r2SCAN gives a neutral carbon monovacancy in Cs2LiCoC6N6 [#225] (32-atom cell, chemical potentials of the pure elements) a defect formation energy of 2.73 eV.